Calculated properties

am-InGaZnO4, O atom (bonded to 4 In; 3.94 Å from the defect) at interstitial H (charge -1; as H on metal; nearest metals Ga at 1.6 Å, Zn at 2.0 Å, Ga at 2.8 Å, In at 3.0 Å and Ga at 3.3 Å)
functional: DFT-r2SCAN
remark: not checked against measurements; a learned potential made the glass; usually not the lowest form at this charge; includes a lasting rearrangement of the glass; without the cell's charged background, about 0.2 eV higher per unit of positive charge; with the core hole its sign may differ
O 1s BE shift (initial state only) vs. mean O BE of the defect-free film: 0.35 eV
initial-state chemical shift of the O 1s XPS binding energy from the same atom's defect-free value: -0.06 eV

amorphous In-Ga-Zn oxide (In:Ga:Zn = 1:2:1), O atom (bonded to 2 Ga and 1 Zn; 3.49 Å from the defect) at an O vacancy holding one H (charge -1; as H on metal; the missing O was bonded to 1 Ga and 3 Zn; nearest metals Zn at 1.7 Å, Zn at 1.8 Å, Zn at 2.3 Å, Ga at 2.8 Å and In at 3.5 Å)
functional: DFT-r2SCAN
remark: not checked against measurements; a learned potential made the glass; metals trap two of the electrons, and in HSE06 such forms are almost never as stable as charge +1; without the cell's charged background, about 0.2 eV higher per unit of positive charge; with the core hole its sign may differ
O 1s BE shift (initial state only) vs. mean O BE of the defect-free film: 0.27 eV
initial-state chemical shift of the O 1s XPS binding energy from the same atom's defect-free value: -0.10 eV

amorphous Ga2O3, O atom (neighbours Ga at 1.84 Å (which has 5 O), Ga at 1.86 Å (4 O), Ga at 1.97 Å (6 O)), defect-free, quenched sample 3
functional: DFT-r2SCAN
remark: not checked against measurements; a learned potential made the glass
O 1s BE shift (initial state only) vs. mean O BE of the defect-free film: -0.66 eV

amorphous In-Ga-Zn-O (In:Ga:Zn = 2:1:2), O atom (bonded to 3 In and 1 Ga; 3.25 Å from the defect) at an O vacancy holding two H (charge +2; as one H on metal and a hydroxyl; the missing O was bonded to 1 In, 1 Ga and 2 Zn; nearest metals Zn at 1.8 Å, Zn at 2.0 Å, Ga at 2.2 Å, In at 2.9 Å and Zn at 3.3 Å)
functional: DFT-r2SCAN
remark: not checked against measurements; a learned potential made the glass; without the cell's charged background, about 0.2 eV higher per unit of positive charge; with the core hole its sign may differ
O 1s BE shift (initial state only) vs. mean O BE of the defect-free film: 0.15 eV
initial-state chemical shift of the O 1s XPS binding energy from the same atom's defect-free value: 0.29 eV